According to r2SCAN meta-GGA, a Si dangling bond (backed by two N and one O) with added F near the interface of Si2N2O on Si(001) (3.4 Å into the a-Si2N2O from interface 2) (remark: one site in one model; the site was built around H, so may be tight; a lower structure may be missing; not checked against measurements) has a binding energy (positive if bound) relative to interstitial F 3.3 Å into the amorphous Si2N2O (Fermi level at the VBM of Si) of 1.75 eV, a binding energy (positive if bound) relative to interstitial F 3.3 Å into the amorphous Si2N2O (Fermi level at mid-gap of Si) of 1.75 eV and a binding energy (positive if bound) relative to interstitial F 3.3 Å into the amorphous Si2N2O (Fermi level at the CBM of Si) of 1.75 eV.